First-principles data

| compound | symmetry | case | theory | result |
|---|---|---|---|---|
| orthorhombic ordered InTe0.5S0.5 | Pmn21 | uniaxial [001] strain of +1% | r²SCAN+D4 | average high-frequency dielectric constant 10.02; long-wavelength refractive index n_∞ averaged over polarisation directions 3.165 |
| ZrTa2N | P4/nmm | - | PBEsol | 300 K lattice-scattering resistivity in the basal plane 22.95 μΩ cm; c-axis ρ_e-ph at 300 K 44.73 μΩ cm; dimensionless electron–phonon coupling λ_el-ph 0.501; electron MFP at 300 K 4.360 nm |